Simulation summary

## rutile SnO2 (P42/mnm), Pt on Sn's site, charge +1, spin 1/2, about D2h symmetry, nucleus: Sn with 6 O at 2.06 to 2.07 Å, 4.77 Å from the atom with the most spin, mean of 4 alike
PBEsol on HSE06 geometries results
remark: the isotropic part lacks core polarization
isotropic ¹¹⁹Sn hyperfine coupling constant A_iso: 4.59 MHz
anisotropic ¹¹⁹Sn hyperfine coupling constant b (A∥ = a + 2b): -0.34 MHz